Computed values

Task: estimate the ωB97X-D3(BJ) result for gaseous Co(Me-amd)2 (Me-amd: N,N'-dimethylacetamidinate).
Answer: molecular dipole moment 0.03 D